Calculations on orpiment (As2S3) with r²SCAN+rVV10 yield a mass density of 3.46 g cm⁻³, a formation energy with respect to competing phases of -27 meV per atom and an atomization energy per atom of 3.24 eV/atom. As measured, it has a density of 3.49 g/cm³ (orpiment, from X-ray cell). As measured, As2S3 (phase not stated) has a cohesive energy of 3.32 eV per atom (heats of formation).

With r2SCAN, we obtain for γ-TiAl (P4/mmm) a mass density of 3.86 g cm⁻³, a formation energy with respect to competing phases of -22 meV per atom, an atomization energy per atom of 4.58 eV/atom and an electronic density of states at the Fermi level N(EF) of 0.76 per eV per atom. Measurements on TiAl (L1_0, P4/mmm) find a density of 3.89 g/cm³ and a cohesive energy of 4.51 eV per atom.